Formula; Symmetry; Theory; Bulk modulus [GPa]
Sc₂GeTe₄; R-3m, #166; r2SCAN+rVV10; 34
Rh₂InSi; P4/mmm, #123; r2SCAN+rVV10; 199
Ti₅Sn₂; C2/m, #12; r2SCAN; 113
Sc₆Mg₅Sn; Cmmm, #65; r2SCAN; 56
HgCdTe2; I-42d; r2SCAN; 40
KNd(SO₄)₂; C2/m, #12; r2SCAN; 71
Ba3SbI3; I4132; r2SCAN+rVV10; 16
As₂TeSe₂; C2/m, #12; r2SCAN+rVV10; 27
BiCuPdSe3; P212121; r2SCAN; 47
KGdS₂; R-3m, #166; r2SCAN; 46
Li₃GaGeO₅; Pna2₁, #33; r2SCAN; 84
Zn₃BeSe₄; I-42m, #121; r2SCAN; 69
V5Si3B; P63/mcm; r2SCAN; 218
Ba₂Sr₆Ag; Fm-3m, #225; r2SCAN+rVV10; 13
cobalt sulfarsenide (CoAsS); Pmn2₁, #31; r2SCAN+rVV10; 147
TlI₇; P-1, #2; r2SCAN+rVV10; 12